We ran WC on delafossite CuScO2 (R-3m) (remark: doubtful) and found that its reciprocal of the direction-averaged inverse hole effective mass is 0.905 m₀.